{"formula": "4H-SiC", "case": "complex formed by chlorine on the carbon site and vanadium on the silicon site, 4H polytype, charge +1, spin 3/2, on the quasi-cubic site of C and the quasi-cubic site of Si, about Cs symmetry, nucleus: Si with 3 C at 1.83 to 1.84 Å, 1 Cl at 2.55 Å and 2 Si at 2.61 to 2.63 Å, 4.05 Å from the atom with the most spin", "xc": "r2SCAN on HSE06 geometries", "remark": "the isotropic part lacks core polarization", "isotropic HFCC of ²⁹Si [MHz]": -51.8, "b(²⁹Si) (A∥ = a + 2b) [MHz]": -17.1}
{"formula": "O migration toward the interior of NiSi at its Ni/Si-terminated (010) facet", "case": "b < a < c, 1.7×10¹⁴ O atoms/cm², inward from the best on-surface site to the best site in the top 2.15 Å", "xc": "r2SCAN+rVV10 + harmonic transition-state theory on rescaled rev-vdW-DF2 geometries and vibrations", "remark": "not checked against measurements; a whole plane shifted sideways, so it may depend on the slab's size; a lower route may have been missed; rough, as the saddle is mainly a motion of other atoms", "rate constant at 200 °C expressed as log₁₀(k/s⁻¹)": -26.3, "rate constant at 300 °C expressed as log₁₀(k/s⁻¹)": -19.5, "rate constant at 400 °C expressed as log₁₀(k/s⁻¹)": -14.7}
{"formula": "(0001) face of beta-Si3N4 carrying 6.0 NH2 sites and 6.0 NH sites per nm²", "case": "band of the antisymmetric C-H stretch of CH3 bonded to C (2 modes per cell) at the reacting site after the step N-H* + Ru(EtCp)(dmpd) → N-Ru(EtCp)* + Hdmpd (dmpd = 2,4-dimethylpentadienyl), lateral cell size 1.5 nm²", "xc": "PBEsol", "remark": "the product may have lower forms", "mean bond distance of the stretching bonds [Å]": 1.103}
{"formula": "epitaxial Al0.25Ga0.75N constrained to the in-plane lattice of its GaN(0001) substrate", "case": "N atom (bonded to 4 Ga at 1.88 to 1.98 Å; 3.2 Å from the defect's centre; 1.6 Å into the GaN from the interface at the Ga face (0001) of GaN) at an N vacancy with added F (charge +2; 1.6 Å into the GaN from the interface at the Ga face (0001) of GaN) in a stack", "xc": "PBEsol ΔSCF on HSE06 geometries", "remark": "atoms' shifts narrowly missed their lab check; one small model of the interface; the alloy is an ordered stand-in", "change in the same atom's N 1s binding energy on introducing the defect [eV]": 0.82, "initial-state component of the N 1s CLS vs. the same atom in the defect-free cell [eV]": 0.85, "N 1s chemical shift due to final-state effects, relative to the same atom in the defect-free system [eV]": -0.03}